{"compound": "pyrite-type plumbic oxide", "system": "+4.5% [110]/[001] shear strain", "method": "r2SCAN meta-GGA", "total energy per atom referenced to zero strain [meV atom⁻¹]": 6.057, "shear stress τ [GPa]": 3.343}
{"compound": "GeSi10C", "space_group": "P3m1, trigonal", "system": "(11-20) in-plane biaxial strain of -0.75%", "method": "r2SCAN meta-GGA", "total energy per atom referenced to zero strain [meV atom⁻¹]": 1.336, "mean in-plane stress σ∥ (positive = tensile) [GPa]": -1.638}
{"compound": "magnesium germanium diphosphide (MgGeP2)", "space_group": "I-42d, tetragonal", "system": "(100) in-plane biaxial strain of +2%", "method": "r2SCAN+D3(BJ)-ATM", "total energy per atom referenced to zero strain [meV atom⁻¹]": 5.513, "mean in-plane stress σ∥ (positive = tensile) [GPa]": 1.985}
{"compound": "GaNbO4", "space_group": "F-43m", "system": "+0.75% uniaxial strain along [110]", "method": "PET-OMat-S (machine-learned potential)", "total energy per atom referenced to zero strain [meV atom⁻¹]": 0.237, "uniaxial stress σ (positive in tension) [GPa]": 0.386}